Calculated properties

crystal  space group  method  remark  result
Zr5Ge4  P41212  r2SCAN meta-GGA  -  elongation of the crystal's equilibrium form 1.07; Wulff shape flatness 1; area fraction of the dominant facet family in the Wulff shape 40 %; mean surface energy of the equilibrium morphology 1.71 J m-2; nanoparticle formation energy (size 5 nm) -0.663 eV atom⁻¹; ECS sphericity 0.96
sillenite Bi12GaO20  -  r2SCAN meta-GGA  with most of the surface rearranged  elongation of the crystal's equilibrium form 1; Wulff shape flatness 1; mean surface energy of the equilibrium morphology 0.47 J m-2; nanoparticle formation energy (size 5 nm) -1.253 eV atom⁻¹; ECS sphericity 0.97
CaWO4  Pbcn  r2SCAN meta-GGA  -  elongation of the crystal's equilibrium form 1.04; Wulff shape flatness 1.13; area fraction of the dominant facet family in the Wulff shape 49 %; mean surface energy of the equilibrium morphology 0.61 J m-2; nanoparticle formation energy (size 5 nm) -2.780 eV atom⁻¹; ECS sphericity 0.89
Rb3SrIO6  C2/c  r2SCAN meta-GGA  -  elongation of the crystal's equilibrium form 1.36; Wulff shape flatness 1.44; area fraction of the dominant facet family in the Wulff shape 37 %; mean surface energy of the equilibrium morphology 0.43 J m-2; nanoparticle formation energy (size 5 nm) -1.490 eV atom⁻¹; ECS sphericity 0.86